{"compound": "HfZr3Zn2", "space_group": "P4/mmm", "method": "DFT-r2SCAN", "plasma energy [eV]": 3.29, "rms Fermi velocity ⟨v_F²⟩^(1/2) [×10⁵ m/s]": 3.28, "figure of merit ρ_0λ [×10⁻¹⁶ Ω m²]": 16.2, "lowest plasma frequency ω_p [eV]": 1.76, "Drude plasma energy (maximum over directions) [eV]": 3.83, "figure of merit ρλ along the optimal transport axis [×10⁻¹⁶ Ω m²]": 12.4}
{"compound": "AgAuBaIn", "space_group": "R3m", "method": "DFT-r2SCAN", "colour parameter L*": 80, "colour parameter a*": -4, "CIELAB b*": 20, "C*": 20}